Q: What does r²SCAN+U give for Rb2UBr2Cl4 in C2/m?
A: The ΔHf is -2.1 eV per atom.

Task: estimate the r²SCAN+rVV10 result for Ba2GaSe4 in P2_1/m.
Answer: ΔHf -1.7 eV per atom

Q: What does r2SCAN give for ZrAgIn in P-6m2?
A: The ΔHf is -0.2 eV per atom.

Task: estimate the r2SCAN result for MgMnB4 in P6/mmm.
Answer: ΔHf -0.2 eV per atom